Computed values

When Sr5S4Se in C2/m is calculated with r2SCAN, the K_0 is 51 GPa.